| formula | system | method | remark | result |
|---|---|---|---|---|
| freestanding HfO₂ membrane with (100) faces and 6 cation layers, derived from the antipolar orthorhombic Pbca polymorph | Miller indices referred to a 10.0 × 5.2 × 5.0 Å cell, 1 H₂O adsorbed per 26 Å² surface cell on each side | one-shot HSE06 on r2SCAN+rVV10 orbitals and geometries | the same calculation in r2SCAN+rVV10 missed its lab check; the bare film is only metastable | energy change from the bare film (per H2O taken up, negative if favorable) -1.824 eV |
| unsupported 12-cation-layer (001) slab cleaved from ferroelectric o-ZrO₂ (Pca21) | polarization along c, 1 OH⁻ adsorbed on the positive surface and 1 H⁺ on the negative surface per 27 Å² cell | LDA on r2SCAN+rVV10 geometries | not checked against measurements; rough, as the bare film leaves this phase | energy change from the bare film (per pair of charges put on the faces, taking up H2O, negative if favorable) -2.175 eV |
| unsupported 8-cation-layer (011) slab cleaved from ferroelectric o-Hf₀.₅Zr₀.₅O₂ (Pca21) | c-axis polarization, alternating hafnium and zirconium planes, H₂O uptake of 3 per 37 Å² per side | r2SCAN on r2SCAN+rVV10 geometries | the same calculation in r2SCAN+rVV10 missed its lab check; includes the effect of the field from its faces' net charge; the bare film is only metastable | energy change from the bare film (per H2O taken up, negative if favorable) -1.394 eV |
| 6-cation-layer free-standing (0001) slab of hexagonal wurtzite ZnO (P63mc) | 2×2, +1 O²⁻ on the positive face and −1 O²⁻ on the negative face, per 36 Å² cell | r2SCAN on r2SCAN+rVV10 geometries | not checked against measurements; unsure, as the film's gap is nearly or fully closed in r2SCAN+rVV10; the bare film is only metastable | energy change from the bare film (per pair of charges put on the faces, negative if favorable) -1.183 eV |